Q: What does HSE06 on r2SCAN+rVV10 geometries give for ZB GaN containing 25% beryllium and 25% tin (cation basis) (cell and ions relaxed to zero stress, single Ga24Be12Sn12N48 SQS cell) (remark: not checked against measurements)?
A: The highest filled level relative to the wurtzite phase's (aligned at the anions) is -0.12 eV and the lowest empty level relative to the wurtzite phase's (aligned at the anions) is -0.12 eV.

Task: estimate the PBEsol on HSE06 geometries result for Ti on Ga's site with added H (charge +2; 2.7 Å into the amorphous InGa3Zn2O8 from the interface; nearest its centre are O at 1.1 Å, H at 1.4 Å and Ti at 1.4 Å) in a stack of amorphous HfO2/amorphous InGa3Zn2O8 heterostructure (remark: atoms' shifts narrowly missed their lab check; one small model of the interface; includes a wider rearrangement of the stack).
Answer: initial-state O 1s binding-energy shift caused by the defect (one atom 1.1 Å from the defect's centre) -0.33 eV, initial-state O 1s binding-energy shift caused by the defect (one atom 1.8 Å from the defect's centre) -0.90 eV, initial-state O 1s binding-energy shift caused by the defect (one atom 2.0 Å from the defect's centre) -0.03 eV, initial-state O 1s binding-energy shift caused by the defect (one atom 2.2 Å from the defect's centre) 0.70 eV, initial-state Ga 2p binding-energy shift caused by the defect (one atom 2.6 Å from the defect's centre) 0.02 eV and initial-state O 1s binding-energy shift caused by the defect (one atom 2.7 Å from the defect's centre) 0.35 eV

Task: estimate the r2SCAN+rVV10//rev-vdW-DF2 result for the H adatom on Cp-covered Mo(321) (2.4 Cp nm⁻²) (surface cell area 1.67 nm²) (remark: the same calculation in rev-vdW-DF2 missed its lab check on clean surfaces; the layer has a lower arrangement that the search missed; the clean surface's cell may differ in width).
Answer: change in adsorption energy from the clean surface (positive if weaker) 0.10 eV

Task: estimate the CCSD(T)//ωB97X-D3(BJ) result for the electron-induced heterolytic dissociation ZrF4(C2H4) → ZrF4⁻ + C2H4⁺ in the gas phase (remark: not checked against measurements).
Answer: thermochemical threshold energy at 0 K 10.23 eV